{"formula": "Ag5Sn", "sg": "R32", "case": "Pb substituting for Ag (next to 10 Ag and 2 Sn), 1 in 20", "xc": "HSE06", "electronic DOS in a window of about ±0.4 eV centered on the Fermi energy [states/eV per atom]": 0.243}
{"formula": "CdHg5S2Se4", "sg": "P1", "xc": "PET-OMAD-S (machine-learned potential)", "shear modulus (VRH average) [GPa]": 13.91, "Hill Young's modulus E_H [GPa]": 38.34, "highest Γ-point phonon frequency of the simulation cell [cm⁻¹]": 261.2, "ΔE_mix vs. Cc Cd3SSe2 and Cc Hg3SSe2 [meV/atom]": 0.351, "Poisson's ratio (Voigt–Reuss–Hill average)": 0.378, "longitudinal sound velocity v_l (polycrystalline) [km s⁻¹]": 3.068}
{"formula": "LiHFeAsO5", "sg": "P-1", "case": "P substituting for O (site 4 of 5), 1 in 20", "xc": "r²SCAN", "remark": "not the ground state; doubtful: a label or description may not fit the structure that was computed", "mean distance between the dopant and the closest atom [Å]": 2.077}
{"formula": "MgPb2SnSe4(010) surface", "sg": "C2/m", "case": "4.2 Å film", "xc": "HSE12", "VBM depth below vacuum [eV]": 5.42}
{"formula": "K2NaZnF6", "case": "slab model of the (110) surface, about 9 Å thick", "xc": "PBEsol+D3(BJ)", "electronic DOS in a window of about ±0.2 eV centered on the Fermi energy [states/eV per atom]": 0.787}
{"formula": "Al2B4N5As", "sg": "R3", "case": "neutral native B interstitial, 48-atom cell", "xc": "PBEsol", "total magnetic moment per cell [μ_B]": 1, "highest spin magnetic moment among all atomic sites [μ_B]": 0.133}
{"formula": "Li2O(101) surface", "sg": "P42/mnm", "case": "10.0 Å film", "xc": "r²SCAN+D4", "EA [eV]": 0.81}
{"formula": "Cu2CoTi3S8", "sg": "R-3m", "case": "Br substituting for S (next to 1 Cu and 3 Ti), 1 in 16", "xc": "r²SCAN", "electronic DOS in a window of about ±0.4 eV centered on the Fermi energy [states/eV per atom]": 0.329, "highest spin magnetic moment among all atomic sites [μ_B]": 1.951}
{"formula": "Li2YO6I(11-20) surface", "sg": "R-3", "case": "10.3 Å film", "xc": "PBEsol", "EA [eV]": 5.37}
{"formula": "Sr2MgCu3As4", "sg": "P-4m2", "case": "neutral As vacancy (site 1 of 3), 40-atom cell, from the pure elements", "xc": "PBEsol", "defect formation enthalpy ΔH_f [eV]": 0.93}
{"formula": "Pb7SnSe8", "sg": "P-1", "case": "neutral vacant Pb site (site 3 of 4), 32-atom cell, from the pure elements", "xc": "r²SCAN", "remark": "doubtful", "defect formation enthalpy ΔH_f [eV]": 1.52}
{"formula": "HfZr3S6Se2", "sg": "P2/m", "case": "vanadium substituting for Zr (site 3 of 3), 1 in 6", "xc": "MACE-MPA-0+D3(BJ) (machine-learned potential)", "energy of substitution [eV]": 2.63}
{"formula": "Y8ZnP3Te4", "sg": "R-3m", "case": "As substituting for P, 1 in 6", "xc": "r²SCAN", "unit-cell parameter a [Å]": 8.341, "c lattice constant [Å]": 21.09, "doped-site bond distance d_avg, averaged over the 6 nearest neighbours [Å]": 2.881, "atomic volume change ΔΩ/Ω_0 [%]": 0.527}
{"formula": "CaAu5Al", "sg": "I-4m2", "xc": "r²SCAN", "V/N [Å3/atom]": 18.9}
{"formula": "Ca4AuAg2", "sg": "R-3m", "case": "Cd substituting for Ag, 1 in 8", "xc": "vdW-DF-cx", "remark": "doubtful: it includes the strain energy of another functional's geometry", "energy of substitution [eV]": 0.06}
{"formula": "fcc Zr(110) surface", "case": "11.0 Å film", "xc": "PET-OMAD-S (machine-learned potential)", "surface energy per unit area [J m⁻²]": 1.74, "observed": "Zr (α (hcp), P63/mmc): mean surface energy 1.9 J/m²"}
{"formula": "Na2UF6", "sg": "P321", "xc": "PBEsol+U", "highest spin magnetic moment among all atomic sites [μ_B]": 1.677}
{"formula": "chalcopyrite CuAlS2", "sg": "I-42d", "case": "Mo substituting for Cu, 1 in 8", "xc": "LDA", "total magnetic moment per cell [μ_B]": 5, "highest spin magnetic moment among all atomic sites [μ_B]": 4.062}
{"formula": "RuAl2(001) surface", "sg": "Fddd", "case": "11.0 Å film", "xc": "optB86b-vdW", "E_vac − E_F [eV]": 4.69}
{"formula": "Sc5NiAg4", "case": "slab model of the (110) surface, about 9 Å thick (on the ordered crystal's own axes), with Cd for the outermost Ag", "xc": "HSE06", "computed E_g [eV]": 0.00}
{"formula": "Sr6GeN2(010) surface", "sg": "C2/m", "case": "10.5 Å film", "xc": "HSEsol", "electronic DOS in a window of about ±0.2 eV centered on the Fermi energy [states/eV per atom]": 0.420}
{"formula": "Sr2Pt2Al3", "sg": "C2/m", "xc": "LDA", "electronic DOS in a window of about ±0.4 eV centered on the Fermi energy [states/eV per atom]": 0.448}
{"formula": "ordered Cd0.25Zn0.75O(100) surface", "sg": "I-42m", "case": "4.7 Å film", "xc": "PBEsol", "VBM depth below vacuum [eV]": 6.11}
{"formula": "CaLaAgSe3", "sg": "P21/m", "case": "neutral vacant Se site (next to 1 Ag), 24-atom cell", "xc": "B3LYP", "computed largest gap near E_F [eV]": 1.742, "computed energy gap between occupied and unoccupied states [eV]": 1.742}